Calculated properties

We ran PET-OMat-S (machine-learned potential) on cubic RhMnTiGe (F-43m, No. 216) and found that its Hill shear modulus is 102.7 GPa, its E_VRH is 261.3 GPa, its elastic modulus C11 is 338.5 GPa, its elastic modulus C12 is 117.2 GPa, its elastic modulus C44 is 97.77 GPa and its ν_VRH is 0.272.

When InGa3TlSb5 (R3m) is calculated with PET-OMat-S (machine-learned potential), the Hill shear modulus is 20.27 GPa, the E_VRH is 51.76 GPa, the elastic modulus C11 is 69.03 GPa, the elastic modulus C12 is 25.75 GPa, the elastic modulus C13 is 20.70 GPa and the elastic modulus C33 is 75.55 GPa.

When trigonal HgYCsBr6 (P312, No. 149) is calculated with GGA-PBEsol, the Hill shear modulus is 3.25 GPa, the E_VRH is 8.93 GPa, the elastic modulus C11 is 21.55 GPa, the elastic modulus C12 is 12.68 GPa and the elastic modulus C13 is 9.45 GPa.

When trigonal BiNb2Cs3O9 (P-3m1, No. 164) is calculated with MACE-MPA-0 (machine-learned potential), the Hill shear modulus is 59.87 GPa, the E_VRH is 134.2 GPa, the elastic modulus C11 is 140.1 GPa, the elastic modulus C12 is 19.63 GPa, the elastic modulus C13 is 15.87 GPa and the elastic modulus C33 is 147.3 GPa.

When V6Ga2C (Immm) is calculated with r²SCAN (remark: doubtful: the cell is unstable against strain in DFT), the Hill shear modulus is 81.22 GPa, the E_VRH is 214.4 GPa, the ν_VRH is 0.320, the polycrystalline longitudinal sound velocity is 6.806 km s⁻¹, the transverse wave speed c_T in a polycrystalline solid is 3.501 km s⁻¹ and the elastic Debye temperature θ_D is 499.9 K.

We ran PET-OMat-S (machine-learned potential) on hexagonal RhLaGe (P-6m2, No. 187) and found that its Hill shear modulus is 7.68 GPa, its E_VRH is 22.36 GPa, its elastic modulus C11 is 127.6 GPa, its elastic modulus C12 is 121.7 GPa, its elastic modulus C13 is 66.71 GPa and its elastic modulus C33 is 80.10 GPa.

We ran PET-OMat-S (machine-learned potential) on monoclinic Al4AgZnAu4Sr2 (C2/m, No. 12) and found that its Hill shear modulus is 28.70 GPa, its E_VRH is 74.95 GPa, its Γ-point frequency of the computational cell's topmost phonon branch is 282.2 cm^-1, its SrAu2AgAl2–SrAu2ZnAl2 mixing energy (P-3m1 endmembers as reference) is -3.977 meV atom⁻¹, its ν_VRH is 0.306 and its polycrystalline longitudinal sound velocity is 3.570 km s⁻¹.

When triclinic Al2Ga2Te3SSe2 (P1, No. 1) is calculated with MACE-MPA-0 (machine-learned potential), the Hill shear modulus is 16.68 GPa, the E_VRH is 41.73 GPa, the Γ-point frequency of the computational cell's topmost phonon branch is 421.3 cm^-1, the GaAlS2Se–GaAlTe2Se mixing energy (Cm endmembers as reference) is 16.58 meV atom⁻¹, the ν_VRH is 0.251 and the polycrystalline longitudinal sound velocity is 3.393 km s⁻¹.

We ran MACE-MPA-0 (machine-learned potential) on rhombohedral Mg5STe4 (R3m, No. 160) and found that its Hill shear modulus is 13.56 GPa, its E_VRH is 36.66 GPa, its elastic modulus C11 is 63.71 GPa, its elastic modulus C12 is 32.96 GPa, its elastic modulus C13 is 26.81 GPa and its elastic modulus C33 is 70.29 GPa.

We ran PET-OMat-S (machine-learned potential) on orthorhombic InAl2Co4Ge (Pmmm, No. 47) and found that its Hill shear modulus is 58.52 GPa, its E_VRH is 155.9 GPa, its Γ-point frequency of the computational cell's topmost phonon branch is 312.0 cm^-1, its Co4Al3Ge–Co4In3Ge mixing energy (Pmmm endmembers as reference) is 36.56 meV atom⁻¹, its ν_VRH is 0.332 and its polycrystalline longitudinal sound velocity is 5.468 km s⁻¹.

We ran PET-OMAD-S (machine-learned potential) on orthorhombic AlY3Sc2N6 (Cmmm, No. 65) and found that its Hill shear modulus is 119.9 GPa, its E_VRH is 293.6 GPa, its ν_VRH is 0.225, its polycrystalline longitudinal sound velocity is 8.049 km s⁻¹, its transverse wave speed c_T in a polycrystalline solid is 4.797 km s⁻¹ and its elastic Debye temperature θ_D is 682.7 K.

We ran GGA-PBEsol on Ba2H2O2ClBr (P3m1) and found that its Hill shear modulus is 9.74 GPa, its E_VRH is 26.53 GPa, its elastic modulus C11 is 54.56 GPa, its elastic modulus C12 is 27.02 GPa and its elastic modulus C13 is 17.67 GPa.